When Cs2AgCl in Cmcm, orthorhombic is calculated with DFT-PBEsol (remark: without LO-TO splitting), the highest-frequency Γ mode without LO–TO splitting is 136 1/cm.

When VGaGe in P3112, trigonal is calculated with PET-OMat-S (machine-learned potential), the second-order elastic constant C44 is 55.22 GPa, the VRH Poisson's ratio is 0.255, the longitudinal sound velocity vl (polycrystalline) is 5.611 km s⁻¹, the shear sound speed (polycrystalline) is 3.220 km s⁻¹ and the Debye temperature derived from elastic moduli is 432.1 K.

We ran SOGGA on Sr2Pd4As3Sb in P-4m2 and found that its average volume per atom is 20 Å^3/atom.

When Cu2Se3 in Cmcm is calculated with DFT-HSE06, the D(E) averaged from about 0.2 eV below to about 0.2 eV above EF is 0.359 states/eV per atom.